Calculated properties

[vdW-DF3-opt2] MgPtAs(110) surface [F-43m, no. 216], 6.4-Å-thick slab: electron work function = 4.53 eV
[r2SCAN meta-GGA] FeCoPt4Ni2 [I4/mmm], (100) surface, 3.8 Å film: electron work function = 5.23 eV
[r²SCAN+SOC] Ca2Pt2Ge [Fdd2], (100) surface, 9.7 Å film: electron work function = 3.52 eV
[r2SCAN meta-GGA] NbSn2S6 [P-31m, no. 162], isolated sheet, N = 3 layers (remark: doubtful: the cells may differ in a second way, such as a distortion that only some of them made, so their differences needn't come from the stated change): electron work function = 6.06 eV
[r2SCAN meta-GGA] elemental manganese (Mn) [P63/mmc, no. 194], (0001) slab, 5.9-Å-thick slab: electron work function = 5.19 eV [observed: Mn (I-43m): work function 4.1 eV (photoelectric)]
[v2-sregTM] Al12Si [Im-3], (001) surface, 11.4 Å film: electron work function = 4.09 eV
[optB88-vdW] YCoSb2(100) surface [P4/nmm, no. 129], 8.5-Å-thick slab: electron work function = 3.88 eV
[r2SCAN meta-GGA] TaRuCu2(100) surface [I4/mmm, no. 139], 9.1-Å-thick slab: electron work function = 4.51 eV
[MS-PBEl] Ni5Cu6(100) surface [C2/m, no. 12], 12.2-Å-thick slab: electron work function = 4.46 eV
[DFT (PBEsol)] NpOs2Si2 [I4/mmm], (100) surface, 6.2 Å film: electron work function = 4.42 eV
[DFT (PBEsol)] InSn3Se4(110) surface [P4/mmm, no. 123], 14.8-Å-thick slab: electron work function = 4.17 eV
[HSE06 hybrid DFT] Zr2GaC(11-20) surface [R3m, no. 160], 9.9-Å-thick slab: electron work function = 2.66 eV
[HSE12] TaPdZn2(110) surface [P4/mmm, no. 123], 8.1-Å-thick slab: electron work function = 4.42 eV
[DFT (PBEsol)] In2Te, (100)-cut slab, slab thickness of about 9 Å (remark: doubtful): electron work function = 4.14 eV
[r2SCAN meta-GGA] Cs2TcF6 [P-3m1], (11-20) surface, 9.3 Å film: electron work function = 4.23 eV
[DFT-LDA] In2Ga4Te5Se, Sb substitutional on Te (SbTe) (site 3 of 5) in a sheet, 1/15 substitution (remark: doubtful): electron work function = 5.18 eV
[vdW-DF2] Ti3Ni(001) surface [Cmcm, no. 63], 8.2-Å-thick slab: electron work function = 4.21 eV
[MS1] La2Pd4InAl(10-10) surface [P-3m1, no. 164], 11.7-Å-thick slab: electron work function = 3.25 eV
[HISS] Fe4ZnGa(100) surface [C2/m, no. 12], 7.0-Å-thick slab (remark: doubtful: the cells may differ in a second way, such as a distortion that only some of them made, so their differences needn't come from the stated change): electron work function = 4.64 eV
[r²SCAN+rVV10] Hf2ZrCoCu2Al3(110) surface [Amm2, no. 38], 5.6-Å-thick slab: electron work function = 3.94 eV
[DFT (PBEsol)] Mn2TiS4(010) surface [Cm, no. 8], 6.4-Å-thick slab: electron work function = 5.01 eV
[HSE06 hybrid DFT] LaZn2As2(11-20) surface [P-3m1, no. 164], 8.5-Å-thick slab: electron work function = 3.30 eV
[r2SCAN meta-GGA] Ag7Cu2(100) surface [P-1, no. 2], 9.6-Å-thick slab (remark: doubtful: a label or description may not fit the structure that was computed): electron work function = 4.08 eV
[DFT-LDA] YZrCo2(110) surface [P4/mmm, no. 123], 4.5-Å-thick slab: electron work function = 3.50 eV